transition-state theory on r2SCAN+rVV10 run on amorphous SiO2 with 4.1 OH/nm², reaction O-H* + MoOCl4 → O-MoOCl3* + HCl at a full inhibitor layer of ethanol (bound by EtOH + OH* → C2H5O* + H2O; 3.4 per nm²), less one molecule per cell,, surface cell area 1.45 nm², p = 10 Pa (remark: not checked against measurements; an unconfirmed saddle; one patch of a glass that a learned potential made; the slab has a lower form; with estimated vibrations) finished: Arrhenius activation energy of the reaction from the adsorbed state (400 °C) = 0.84 eV, log10 of the prefactor of the reaction from the adsorbed state in s⁻¹ (400 °C) = 13.2, log10 of the rate constant of the reaction from the adsorbed state in s⁻¹ (400 °C) = 6.9, log10 of the reverse rate constant in s⁻¹ (400 °C) = 10.9, log10 of the reaction probability per collision (400 °C) = -3.7